Within PBEsol, tetragonal intermetallic Nb4Pd5 [I4/mmm, tetragonal] is found to have a density of states within about 0.4 eV of the Fermi level of 0.840 states/eV per atom.